1. HfZrO₄ (P1̄), Be substitutional on Hf, an ordered alloy: r²SCAN unpaired electrons (charge +2) 0.0, unpaired electrons (charge +1) 1, unpaired electrons (charge 0) 0.0, unpaired electrons (charge -1) 1, unpaired electrons (charge -2) 0.0
2. rhombohedral Pb₂ZrTiO₆ (R3m), Re substitutional on Ti: r²SCAN (remark: the spin is unsure) unpaired electrons (charge +3) 0.0, unpaired electrons (charge +2) 1, unpaired electrons (charge +1) 2, unpaired electrons (charge 0) 3, unpaired electrons (charge -1) 0.0